Computed values

r2SCAN with HSE06 band edges gives CaZr2TeO8 (space group Cmmm) a Fermi-level limit for hole doping measured upward from the top of the valence band of 1.84 eV and an n-type doping limit (E_CBM − EF) of 0.92 eV. r2SCAN with HSE06 band edges predicts that Cu2HgSiTeS3 (space group Cm) has a Fermi-level limit for hole doping measured upward from the top of the valence band of -0.02 eV and an n-type doping limit (E_CBM − EF) of 0.57 eV. r2SCAN with HSE06 band edges gives CuGa2AsS2 (space group I-4m2) a Fermi-level limit for hole doping measured upward from the top of the valence band of 0.03 eV and an n-type doping limit (E_CBM − EF) of -0.16 eV. r2SCAN with HSE06 band edges gives rock-salt yttrium nitride a Fermi-level limit for hole doping measured upward from the top of the valence band of 0.05 eV and an n-type doping limit (E_CBM − EF) of -2.58 eV. r2SCAN with HSE06 band edges predicts that stannite-type copper zinc germanium sulfide has a Fermi-level limit for hole doping measured upward from the top of the valence band of 0.20 eV and an n-type doping limit (E_CBM − EF) of 0.79 eV. r2SCAN with HSE06 band edges predicts that MgZn2O3 (space group Imm2) has a Fermi-level limit for hole doping measured upward from the top of the valence band of -0.03 eV and an n-type doping limit (E_CBM − EF) of -1.63 eV. r2SCAN+rVV10 with HSE06 band edges gives Cu2GaAlTe4 (space group I-4) a Fermi-level limit for hole doping measured upward from the top of the valence band of -0.35 eV and an n-type doping limit (E_CBM − EF) of 0.87 eV. r2SCAN with HSE06 band edges predicts that rosiaite-type calcium metaantimonate has a Fermi-level limit for hole doping measured upward from the top of the valence band of 1.32 eV and an n-type doping limit (E_CBM − EF) of -0.49 eV. r2SCAN with HSE06 band edges gives AgZn2InS4 (space group I-42m) a Fermi-level limit for hole doping measured upward from the top of the valence band of 0.64 eV and an n-type doping limit (E_CBM − EF) of 0.35 eV. r2SCAN with HSE06 band edges gives BaBiSbO6 (space group P-31c) a Fermi-level limit for hole doping measured upward from the top of the valence band of 1.23 eV. r2SCAN+rVV10 with HSE06 band edges predicts that ordered Cd0.5Zn0.5Se (space group Cm) has a Fermi-level limit for hole doping measured upward from the top of the valence band of -0.36 eV and an n-type doping limit (E_CBM − EF) of -0.50 eV. r2SCAN+rVV10 with HSE06 band edges predicts that CsTmZnSe3 (space group Cmcm) has a Fermi-level limit for hole doping measured upward from the top of the valence band of -0.43 eV and an n-type doping limit (E_CBM − EF) of 0.66 eV. r2SCAN+rVV10 with HSE06 band edges gives Hg2GeSiAs4 (space group I-4) a Fermi-level limit for hole doping measured upward from the top of the valence band of -0.22 eV and an n-type doping limit (E_CBM − EF) of -0.48 eV. r2SCAN+rVV10 with HSE06 band edges gives ordered InAs0.25P0.75 (space group P-43m) a Fermi-level limit for hole doping measured upward from the top of the valence band of -0.47 eV and an n-type doping limit (E_CBM − EF) of -0.92 eV. r2SCAN+rVV10 with HSE06 band edges gives antimonselite (antimony selenide) (remark: The perfect crystal gains by a distortion that a defect or a carrier set off in another calculation, so it is probably unstable at 0 K, and these numbers are for the undistorted form) a Fermi-level limit for hole doping measured upward from the top of the valence band of -0.20 eV. r2SCAN with HSE06 band edges predicts that SrSiO3 (space group P-1) (remark: only lower bounds) has a Fermi-level limit for hole doping measured upward from the top of the valence band of 0.54 eV and an n-type doping limit (E_CBM − EF) of 0.64 eV. r2SCAN with HSE06 band edges gives orthorhombic magnesium germanium nitride (space group Pna21) a Fermi-level limit for hole doping measured upward from the top of the valence band of 1.12 eV and an n-type doping limit (E_CBM − EF) of 0.68 eV. r2SCAN with HSE06 band edges gives devitrite (Na2Ca3Si6O16) (remark: only lower bounds) a Fermi-level limit for hole doping measured upward from the top of the valence band of 2.13 eV and an n-type doping limit (E_CBM − EF) of 1.30 eV. r2SCAN+rVV10 with HSE06 band edges gives Cd3BeTe4 (space group I-42m) a Fermi-level limit for hole doping measured upward from the top of the valence band of -0.45 eV and an n-type doping limit (E_CBM − EF) of 0.30 eV. r2SCAN+rVV10 with HSE06 band edges predicts that CuP10 (space group P-1) has a Fermi-level limit for hole doping measured upward from the top of the valence band of -0.47 eV and an n-type doping limit (E_CBM − EF) of 0.31 eV. r2SCAN with HSE06 band edges predicts that ordered Mg0.2Zn0.8O (space group P3m1) (remark: only lower bounds) has a Fermi-level limit for hole doping measured upward from the top of the valence band of 0.07 eV. r2SCAN+rVV10 with HSE06 band edges predicts that MgHgCd2S4 (space group I-42m) has a Fermi-level limit for hole doping measured upward from the top of the valence band of 0.24 eV and an n-type doping limit (E_CBM − EF) of -0.19 eV. r2SCAN with HSE06 band edges predicts that magnesium cyanamide (space group R-3m) (remark: only lower bounds) has a Fermi-level limit for hole doping measured upward from the top of the valence band of 1.26 eV and an n-type doping limit (E_CBM − EF) of 0.82 eV. r2SCAN+rVV10 with HSE06 band edges predicts that zinc-blende indium antimonide has a Fermi-level limit for hole doping measured upward from the top of the valence band of -0.76 eV and an n-type doping limit (E_CBM − EF) of -0.76 eV.